We ran HSE06 hybrid DFT on Na substituting for Sr (10-fold site) in Sr3TiO5 [I4/mcm] (1 in 12) and found that its calculated maximum gap around the Fermi energy is 4.663 eV, its calculated E_gap (HOMO-LUMO) is 0.000 eV, its net spin magnetisation per cell is 1 μ_B and its largest atomic spin magnetic moment is 0.260 μ_B. We ran HSE06 hybrid DFT on orthorhombic CsMg3CdAs3 [Pmm2, orthorhombic] and found that its calculated maximum gap around the Fermi energy is 1.724 eV and its calculated E_gap (HOMO-LUMO) is 1.724 eV. We ran optPBE-vdW on tetragonal perovskite BaTiO3 and found that its calculated maximum gap around the Fermi energy is 1.901 eV and its calculated E_gap (HOMO-LUMO) is 1.901 eV. As measured, BaTiO3 (P4mm) has a band gap of 3.3 eV (tetragonal). We ran HSE06 hybrid DFT on a neutral molybdenum-on-tungsten antisite defect (MoW) in trigonal WMo2S5Te [P3m1, trigonal] (63-atom supercell) and found that its calculated maximum gap around the Fermi energy is 0.337 eV and its calculated E_gap (HOMO-LUMO) is 0.337 eV. When Sb substituting for Cd (site 4 of 4) in Cd4Zn3Te7 [Imm2] (1 in 8) is calculated with DFT (PBEsol) (remark: doubtful: the moment doesn't fit the electron count, so bands are partly filled on this k-mesh), the calculated maximum gap around the Fermi energy is 0.475 eV and the calculated E_gap (HOMO-LUMO) is 0.000 eV. When copper incorporated on the tin sublattice (CuSn) in La2Sn2O7 pyrochlore (1 out of 8) is calculated with HSE06 hybrid DFT, the calculated maximum gap around the Fermi energy is 2.279 eV, the calculated E_gap (HOMO-LUMO) is 1.284 eV, the net spin magnetisation per cell is 1 μ_B and the largest atomic spin magnetic moment is 0.528 μ_B. Experiment gives undoped La2Sn2O7 (pyrochlore, Fd-3m) a band gap of 4.5 eV. We ran PBE0@PBE on a neutral Se-on-Te antisite (site 1 of 4) in a sheet of BiSbTe2Se (20-atom cell) and found that its calculated maximum gap around the Fermi energy is 1.765 eV and its calculated E_gap (HOMO-LUMO) is 1.765 eV. We ran HSE06 hybrid DFT on titanium incorporated on the copper sublattice (TiCu) in rhombohedral beta-CuCNS (1 out of 16) (remark: doubtful) and found that its calculated maximum gap around the Fermi energy is 1.471 eV. As measured, CuCNS (β, R3m) has an optical gap of 3.6 eV (p-type, absorption edge at 345 nm, diffuse reflectance).